Computed values

r²SCAN molecular dynamics gives the Mo primary knock-on atom (PKA) in MoS2 (molybdenum(IV) sulfide) (2H polytype, bonded to 6 S, 150-atom cell at 0 K, at r2SCAN+rVV10's lattice, kicked about 3° off the line of one of its bonds, towards that neighbour, 3° from pointing at a bonded neighbour, 130° from the c axis, on a line that passes 0.1 Å from the S atom 2.4 Å ahead) (remark: not checked against measurements; an atom ends near the limit at which its site counts as vacant) a threshold displacement energy (for a Frenkel pair, not necessarily of the struck atom) of 16.4 eV. transition-state theory on r²SCAN+rVV10 gives one H2O molecule in glassy HfSiO4 (closest guest–host pair H···O at 2.01 Å, in one cell's bottleneck, bounded by a ring of 7 Si plus 7 O and centred 2.25 Å from the nearest atom of the glass without the guest) (remark: not checked against measurements; a learned potential made the glass; for the intact gas, which may also react with the glass; one of the path's saddles is unconfirmed, so the barrier may be too low; a lower path may be missing; uncertain by an order of magnitude or more; a real film may be far more permeable) a log10 of the permeability in mol/(m s Pa) (that cell's, dilute gas, 200 °C) of -16.1, a log10 of the permeability in mol/(m s Pa) (that cell's, dilute gas, 400 °C) of -15.9 and a log10 of the permeability in mol/(m s Pa) (that cell's, dilute gas, 900 °C) of -15.5. r²SCAN+rVV10 gives HfCl4 adsorbed on the clean GaN(10-10) surface (molecularly adsorbed at 1.01 per nm²) a net Bader charge on the adsorbate of -0.17 e and a vacuum level shift on adsorption of 0.26 eV. transition-state theory on optB88-vdW//r²SCAN+rVV10 predicts that the reaction WF6 → WF5* + F* (opening one of the surface's Si-O bonds) on methyl-functionalized amorphous SiO2 (model of SiOCH) with 2.8 Si-CH3/nm² and 1.4 OH/nm² (A = 1.45 nm², P = 10 Pa) (remark: r2SCAN+rVV10 missed its lab check on sticking probabilities; one patch of a glass that a learned potential made; the slab may have a lower form; with estimated vibrations) has a log10 of the rate constant of the reaction from the adsorbed state in s⁻¹ (250 °C) of 0.6. HSE06-D3(BJ) on r²SCAN+rVV10 geometries predicts that a bilayer of WSSe (Se-W-S from the bottom) on MoSe2 midway between AbA BcB and AbA CaC stacking (site order bottom to top, uppercase = anion, coherently strained layers) (remark: not checked against measurements; sensitive to the layer spacing, which this method didn't relax) has an energy relative to AbA BcB stacking of 25.58 meV per unit cell. DFT-HSE06 gives near-interface Zn_Al in an a-Al2O3/a-InGaZnO4 stack (layer: amorphous Al2O3, distance from interface 1: 1.6 Å, bonded atoms: 4 O) (remark: one site in one model; shallow levels aren't counted) a stable charge across the gap of amorphous InGaZnO4 of -1 e. r²SCAN+rVV10 predicts that polar orthorhombic (Pca21) Hf0.5Zr0.5O2 with Gd on 6.25% of the cation sites and compensating vacancies on 1.56% of the O sites ((001) film at -2% biaxial strain, one quasi-random Hf15Zr15Gd2O63 cell, single domain, axis 1 the long one and 3 along the polarization as counted from fluorite) has a clamped-ion piezoelectric constant e33 of 0.64 C/m², an internal-strain part of the piezoelectric constant e33 of -1.68 C/m² and a clamped-ion elastic constant C33 of 446 GPa. DFT-r2SCAN gives diffusion of the Si self-interstitial along the (112)[1-10] symmetric tilt grain boundary in C11b MoSi2 (remark: not checked against measurements) a migration barrier (along [1-10]) of 1.35 eV, a migration barrier (along [11-1]) of 1.01 eV, a migration barrier in the easiest direction minus the bulk's of 0.59 eV and a migration barrier in the easiest direction minus the bulk's, plus the segregation energy of -3.92 eV. DFT-HSE06 gives interstitial Fe in B4C (tetraboron carbide) (space group Cm) (Δμi = 0 for all elements, relative to the elemental phases) (remark: a lower state may be missing; a hybrid suits this metal reservoir poorly; not checked against measurements) a formation energy with Fermi level at valence band top (charge -2) of 10.52 eV. ωB97M-V//PBE0-D3(BJ) predicts that gaseous Ta(NMe2)2 has an energy of the quartet relative to the doublet of 39.0 kJ/mol. DFT-r2SCAN predicts that the undissociated screw dislocation in Si (elemental silicon) (space group Fd-3m) (slip vector 1/2⟨110⟩, dislocation line ∥ ⟨110⟩, minimum-energy core of those found, 19 Å between the two cores of the dipole) (remark: the same calculation in HSE06 missed its lab check) has a highest filled level above the bulk valence band (with a bulk gap of 0.77 eV) of 0.17 eV and a lowest empty level above the bulk valence band (with a bulk gap of 0.77 eV) of 0.62 eV. binary-encounter-Bethe (BEB) theory on Hartree-Fock orbitals with an ωB97M-V threshold gives gaseous H2CN (name: methaniminyl radical) (remark: not checked against measurements) an electron-impact ionization rate coefficient (Maxwellian electrons, kT = 2 eV) of 5.5e-17 m³/s, an electron-impact ionization rate coefficient (Maxwellian electrons, kT = 3 eV) of 5.3e-16 m³/s, an electron-impact ionization rate coefficient (Maxwellian electrons, kT = 5 eV) of 4e-15 m³/s and an electron-impact ionization rate coefficient (Maxwellian electrons, kT = 10 eV) of 2.4e-14 m³/s. scalar-relativistic r²SCAN predicts that an isolated pair of neutral Cd and Cs atoms (lowest electronic state found) has an energy of the next electron configuration found above the lowest (0.35 Å apart) of 0.60 eV, an energy of the next electron configuration found above the lowest (0.5 Å apart) of 0.13 eV, an energy of the next electron configuration found above the lowest (0.6 Å apart) of 0.27 eV, an energy of the next electron configuration found above the lowest (0.7 Å apart) of 0.14 eV, an energy of the next electron configuration found above the lowest (0.8 Å apart) of 0.06 eV and an energy of the next electron configuration found above the lowest (0.9 Å apart) of 0.31 eV. r²SCAN+rVV10 on r²SCAN geometries predicts that one impact of a neutral 25 eV Ar atom on clean W(110) surface (incident along the normal, on a line that passes 1.57 Å from W at the top and 1.69 Å from W at the top, slab at 0 K, at the moment of the greatest force on the projectile) (remark: not checked against measurements; one trajectory, not a mean) has a potential energy (relative to the slab at rest and the projectile far away) of 15.41 eV. HISS gives a Ni substitutional on Si in 3C-carborundum (space group F-43m) (net spin moment: 0 μB for charge +2, 1 μB for charge +1) a mass-weighted displacement ΔQ between the charge states (+2/+1) of 0.81 amu^½ Å and a largest displacement of an atom between the charge states (+2/+1) of 0.09 Å. transition-state theory on r²SCAN+rVV10 with PBEsol's prefactor predicts that a single Mo adatom on Rh(111) under 3% of biaxial tension (remark: not checked against measurements; the slab's magnetism may be an artefact) has a rate per path of hopping in the easiest direction (25 °C) of 36000 s⁻¹, a rate per path of hopping in the easiest direction (100 °C) of 1.5e+06 s⁻¹, a rate per path of hopping in the easiest direction (250 °C) of 9.9e+07 s⁻¹ and a rate per path of hopping in the easiest direction (400 °C) of 1e+09 s⁻¹. PBE0-D3(BJ)//ωB97X-D3(BJ) predicts that the gas-phase dissociation PbO2 → PbO + O (remark: not checked against measurements) has a bond dissociation energy at 0 K of 1.65 eV. PBEsol on r²SCAN geometries gives migration of the Si interstitial in Ta2C (ditantalum carbide) (space group P-3m1) (remark: not checked against measurements) a migration barrier (along [001]) of 3.61 eV, a upper bound on the migration barrier (in all three dimensions) of 3.73 eV, a solution energy at the highest saddle (against bulk Si) of 7.03 eV, an energy of the true interstitial above the lowest form, where it takes a host atom's site of 0.12 eV and a migration barrier as a true interstitial, never resting on a host atom's site of 3.49 eV. r²SCAN (VASP) gives Si_Ge at the (0001) I3 (T2) stacking fault in Ge (germanium) (space group P63/mmc) (q = 0) (remark: not checked against measurements; no larger than its uncertainty) a change in the fault energy per 1% of sites (estimated for a dilute random solution) of 0.3 mJ/m². ωB97X-D3(BJ) predicts that the vapor-phase oxidative addition (OA) step Ni(CO)3 + NH3 → NiH(NH2)(CO)3 has a Hirshfeld charge on the Ni in the first reactant of -0.04 e, a N-H distance (reacting bond in the second reactant) of 1.01 Å, a N-H Mayer bond order (reacting bond in the second reactant) of 1.00 and a Hirshfeld charge on the N in the second reactant of -0.33 e. harmonic transition-state theory on rev-vdW-DF2 predicts that the reaction W(CH3C(CH2)(CH3)N)((CH3)3CN)* → W((CH3)3CN)* + CH3C(CH2)(CH3)N* on Si-terminated tetragonal WSi2(112) (remark: this method missed its lab check on barriers; the saddle has no imaginary mode on a rigid slab) has a log10 of the forward rate constant in s⁻¹ (200 °C) of -5.0, a log10 of the forward rate constant in s⁻¹ (300 °C) of -1.9, a log10 of the forward rate constant in s⁻¹ (400 °C) of 0.3 and a log10 of the backward rate constant in s⁻¹ (300 °C, per site at unit coverages) of -0.4. DFT-PBEsol predicts that tetragonal (P42/nmc) Hf0.5Zr0.5O2 with Co on 9.38% of the cation sites and compensating vacancies on 4.69% of the O sites (stress-free, one quasi-random Zr15Hf14Co3O61 cell) (remark: not checked against measurements; the tetragonal cell is distorted, and is tetragonal only on average; the gap is narrow, which makes responses unsure) has a mean optical permittivity of 5.40. r²SCAN+rVV10 gives the reaction GaCH3(g) → GaCH3* (adsorption of a growth species) on clean GaAs(110) (1.35 nm² cell) (remark: not checked against measurements) an adsorption energy (negative if bound) of -1.92 eV. scalar-relativistic Hartree-Fock predicts that an isolated C⁰–Ge⁰ atom pair (lowest-energy state found, zero impact parameter, as a function of c.m. collision energy) (remark: not checked against measurements) has a distance of closest approach (at 1000 eV) of 0.3663 Å and a distance of closest approach (at 3000 eV) of 0.2229 Å. scalar-relativistic LDA predicts that an isolated pair of neutral Rh and Ba atoms (lowest electronic state found, classical scattering by the repulsive part of the potential, by centre-of-mass energy) (remark: not checked against measurements) has a momentum-transfer cross section (at 100 eV) of 5.05 Å², a momentum-transfer cross section (at 300 eV) of 3.44 Å², a momentum-transfer cross section (at 1000 eV) of 1.99 Å² and a momentum-transfer cross section (at 3000 eV) of 1.08 Å². rev-vdW-DF2 predicts that Mo(CH3)Cl2 adsorbed on the Mo (110) facet (remark: some starts fell apart, so it may be short-lived) has a net Bader charge on the adsorbate of -1.28 e, a work function change on adsorption (one adsorbate per 1.12 nm²) of -0.63 eV and a highest harmonic wavenumber of the adsorbate of 2940 cm-1. DFT-r2SCAN gives a Ga atom (bonded to 4 O; 3.50 Å from the defect) at an O vacancy holding one H (charge +1; as H on metal; the missing O was bonded to 1 In, 1 Ga and 2 Zn; nearest metals Ga at 1.7 Å, Zn at 2.1 Å, Zn at 2.3 Å, In at 2.8 Å and Ga at 3.5 Å) in non-crystalline In–Ga–Zn oxide with [In]:[Ga]:[Zn] = 1:3:2 (remark: not checked against measurements; a learned potential made the glass; without the cell's charged background, about 0.2 eV higher per unit of positive charge; with the core hole its sign may differ) an initial-state Ga 1s binding-energy shift (relative to its element's mean in the defect-free film) of 0.38 eV and an initial-state Ga 1s binding-energy shift (relative to the same atom without the defect) of 0.12 eV. rev-vdW-DF2 predicts that the reaction SiHN(C(CH3)(NCH(CH3)2))(CH(CH3)2)* → SiN(C(CH3)(NCH(CH3)2))(CH(CH3)2)* + H* on Ni-terminated δ-Ni2Si(100) (axes b < a < c) (remark: not checked against measurements; the surface itself rearranges) has a reaction energy (each species adsorbed separately) of -0.10 eV. scalar-relativistic r²SCAN predicts that an isolated Ne⁰–K⁰ atom pair (in the lowest electronic state located) has a highest occupied orbital energy (0.125 Å apart) of -3.92 eV, a highest occupied orbital energy (0.15 Å apart) of -4.20 eV, a highest occupied orbital energy (0.2 Å apart) of -4.51 eV, a highest occupied orbital energy (0.25 Å apart) of -4.55 eV, a highest occupied orbital energy (0.3 Å apart) of -4.68 eV and a highest occupied orbital energy (0.35 Å apart) of -3.31 eV. CCSD(T)//ωB97X-D3(BJ) predicts that the gas-phase dissociative electron attachment e⁻ + BMe(NEtMe) → B(NEtMe) + CH3⁻ (remark: not checked against measurements) has a thermochemical threshold energy at 0 K of 2.76 eV. rev-vdW-DF2//r²SCAN+rVV10 gives the reaction GeH4(g) → GeH3* + H* (dissociative adsorption; GeH3 goes to the Al rest atom and H to the Al adatom) at an adatom and the nearest rest atom (bare Al and bare Al) on clean AlN(0001)-(2×2) surface with Al adatoms (surface cell area 1.00 nm²) (remark: not checked against measurements) an adsorption energy before reaction (negative if bound) of -0.46 eV. r²SCAN+rVV10 predicts that coherently strained Ti on Rh(110) (remark: this method missed its lab check on wetting; the slab's magnetism may be an artefact) has an energy per atom to add monolayer 1 from the unstrained bulk metal (negative if it wets) of -1.59 eV, an energy per atom to add monolayer 2 from the unstrained bulk metal of 0.46 eV, an energy per atom to add monolayer 3 from the unstrained bulk metal of 0.00 eV, a change in surface energy from the first monolayer, against the bulk metal of -2.51 J/m², a binding energy per atom of the first monolayer against free atoms (positive if bound) of 6.46 eV and an energy per atom to bury the first monolayer under the substrate's top layer of -0.48 eV.